First-principles data

cubic ZrAu2Ga (Fm-3m) was studied in r²SCAN, where its atomic volume equals 18.1 Å^3/atom.